First-principles data

Task: estimate the HSE06-D3(BJ)//r2SCAN+rVV10 result for the reaction Si4H10(g) → Si2H5* + Si2H5* (dissociative adsorption; the two halves go to facing atoms of two dimer rows) at whichever two nearby dimer atoms give the lowest path (bare Ge and bare Ge) on clean Ge(001)-2×1 (2.56 nm² cell) (remark: r2SCAN+rVV10 missed its lab check on barriers; a lower path may exist).
Answer: E_a from the adsorbed state 1.07 eV, saddle-point energy relative to the separated reactants -0.20 eV, barrier for the reverse reaction 1.85 eV and overall energy barrier (largest rise from any state to a later one) 1.07 eV

Task: estimate the RPBE on rescaled r2SCAN geometries result for an added chlorine atom in amorphous W4N (in one cell, at the highest saddle of the easiest endless path, with nearby atoms W 2.33, W 2.39, W 2.47, W 2.52, N 2.60, W 2.71, W 2.97 Å away, without zero-point energy) (remark: not checked against measurements; an unconverged hop may be higher; for H in metallic glasses such barriers are mostly above the measured ones; a learned potential made the glass).
Answer: activation energy Q_p for permeation from gaseous Cl2 on a per-atom basis 4.41 eV